DFT results

Formula & Space group & System & Theory & Remark & Result \\
\hline
gas-phase bond fission of MnI(CO)4 yielding Mn(CO)4 + I & - & - & PBE0-D3(BJ)//ωB97X-D3(BJ) & not checked against measurements; a ground state's spin is unsure & ΔE_diss(0 K) 2.72 eV \\
zinc-blende Si0.5Ge0.5 & F-43m, #216 & H–vacancy complex (H_i–v_Si), an ordered alloy, charge 0, Cs symmetry, local vibrational mode: the highest of 3, mainly a stretch of Ge-H & RPBE at r2SCAN's lattice & - & harmonic vibrational frequency (64-site supercell, single k-point) 1913 cm-1 \\
surface reaction Mo(OH)Cl4(a) → MoOCl4(a) + H(a) on the Si termination of hexagonal MoSi2(10-11) & - & - & rev-vdW-DF2 & this method missed its lab check; the surface itself rearranges & energy barrier for the surface reaction from the adsorbed initial state 0.89 eV \\
gas-phase reaction GeCl4 + H2S → GeCl3(SH) + HCl & - & - & r2SCAN-D4//PBE0-D3(BJ) & not checked against measurements; the barrier from the reactants' complex may be much higher & ΔH‡ (298 K), one step, relative to separated reactants 106.1 kJ/mol \\
pristine RuAl(110) & - & surface Al atom (bonded to 6 Ru and 4 Al, and to W of the adsorbate; 0.1 Å below the adsorbate-free surface's top heavy atom) beside reacted W(CO)6 (split into C4O4W (on Al and Ru) and 2 × CO (on Ru)), coverage 1.00 per nm² & PBEsol ΔSCF on r2SCAN+rVV10 geometries & its lab check passed, but had no case like this; its calibration, in a metal, may not carry over; other products may be lower & Al 2p3/2 XPS peak position on a Fermi-referenced binding-energy scale calibrated with one measured line 71.88 eV \\
amorphous In-Ga-Zn oxide (In:Ga:Zn = 5:1:6) & - & O atom (bonded to 4 In at 2.07 to 2.42 Å), defect-free, quenched sample 3 & r²SCAN & such values missed their lab check; a learned potential made the glass & ¹⁷O quadrupolar coupling constant C_Q 2.24 MHz; electric-field-gradient (EFG) asymmetry η 0.23 \\
HfO2 with the monoclinic P21/c structure, Sm acceptors on 6.25% of the cation sublattice, O-site vacancies (1.56%) providing charge compensation & - & stress-free, one quasi-random Hf30Sm2O63 cell & r²SCAN & - & ⟨ε^S⟩, static relative permittivity 17.7; smallest principal value of ε_r^S (static) 15.0; intermediate principal static dielectric constant at constant strain 18.2; largest principal static dielectric constant at fixed strain 19.9 \\
one Hf-for-Al substitution 2.3 Å deep in θ-CuAl2(001) with Al termination & - & - & rev-vdW-DF2 & - & vertical position of Hf above the clean surface's outermost atoms -2.21 Å; Hf displacement from the ideal lattice site 0.12 Å; Hf–Cu nearest-neighbour distance 2.67 Å; Hf–Al nearest-neighbour distance 2.85 Å; Bader effective charge of Hf 1.06 e; max. host atom displacement 0.28 Å \\
EtSH adsorbed on amorphous HfO2 with 6.7 F per nm² & - & coverage 0.84 per nm², intact & HSE06-D3//r2SCAN+rVV10 & not checked against measurements; one small patch, and a learned potential made the glass; the surface is metastable, as it has a lower form & adsorption energy (negative if bound) -1.21 eV \\
Si-N bond breaking by aqueous NH4⁺/HF2⁻ etchant in the Si nitride model cluster Si(NH2)2F-NHSiH3 & - & 3 further explicit waters, etchant at 1 mol/L, its parts already together, associative path & ωB97M-V/SMD//B3LYP-D4 & this method missed its lab check; probably overstates the barrier, as another protonated group would leave first; another path, with a much lower barrier, may be taken instead; ωB97M-V's Si-N barriers are far below those from measured etch rates & gas-phase ΔE_el part of the activation Gibbs energy at 25 °C 68.3 kJ/mol; continuum solvation contribution to ΔG‡ at 25 °C 1.2 kJ/mol; zero-point energy contribution to the Gibbs free energy of activation at 25 °C -8.2 kJ/mol; thermal contribution to the activation enthalpy (excluding zero-point energy) at 25 °C 0.3 kJ/mol; entropic barrier −TΔS‡ at 25 °C -3.6 kJ/mol \\
second transition state in the aqueous cleavage of the Si-O bond of Si(NHSiH3)2(OH)-OSiH3 (a cluster model of silicon oxynitride) by H3PO4 & - & 3 further explicit waters, etchant at 1 mol/L, associative path; at this point: H transfer & B3LYP-D4/C-PCM & - & Si(central)–O(leaving) bond length 1.652 Å; modulus of the imaginary frequency ω_i 906 cm-1 \\
isolated neutral N–Lu diatomic system & - & lowest electronic state found, positive if the Lu end is positive & scalar-relativistic r2SCAN & - & μ(R = 0.2 Å) 0.67 D; μ(R = 0.25 Å) 0.79 D; μ(R = 0.3 Å) 0.81 D; μ(R = 0.35 Å) 0.44 D; μ(R = 0.4 Å) -0.26 D; μ(R = 0.45 Å) -0.70 D \\
CaTiO3 perovskite (2 La_Ca + 1 Ca vacancy per 8 f.u.) & - & lowest arrangement found, stress-free, space group Pmm2, pseudocubic axes a ≤ b ≤ c & PBEsol & the same calculation in PBEsol on the r2SCAN+rVV10 structure missed its lab check & aa component of the electronic dielectric tensor 5.96; electronic dielectric constant ε_∞ along b 6.22; cc component of the high-frequency dielectric tensor ε_∞ 5.76 \\
a shorted capacitor of wurtzite Ga0.67Sc0.33N (0001) between Ti(0001) electrodes & - & 8 cation planes thick, ordered alloy with zigzag chains of the rarer cation, hcp Ti strained to fit the film, single domain & PBEsol with a finer k-mesh on r2SCAN+rVV10 geometries & the same calculation in r2SCAN+rVV10 missed its lab check; an electrode reconstructed; an interface reacted; includes any change in the interface's bonding & ΔΦ_B for electrons (P away from electrode − P toward electrode) -0.55 eV \\
gas-phase ligand exchange Al(CH3CH(CH3)O)(CH3)2 + Zn(C2H5)2 → Al(C2H5)(CH3)2 + Zn(CH3CH(CH3)O)(C2H5) & - & - & PBE0-D3(BJ)//ωB97X-D3(BJ) & not checked against measurements & enthalpy of reaction at 298 K 74.3 kJ/mol \\
Mo3Al & Pm-3n & 0.2 at.% excess Mo & RPBE + transition-state theory with r2SCAN vibrations & the same calculation in r2SCAN missed its lab check on diffusion in compounds; a lower path may exist & E_a of the net-transport (non-tracer) diffusivity of Al at 300 °C 5.55 eV; log₁₀ of the Al diffusivity for net mass transport (not the tracer diffusivity) in cm²/s at 100 °C -75.7; log₁₀ of the Al diffusivity for net mass transport (not the tracer diffusivity) in cm²/s at 300 °C -49.9; log₁₀ of the Al diffusivity for net mass transport (not the tracer diffusivity) in cm²/s at 400 °C -42.6 \\